DFT results

According to DFT (PBEsol), Pb2ZrTiO6 (R3m) (-1% uniaxial strain along [0001]) has an average electron effective mass of 1.18 mₑ.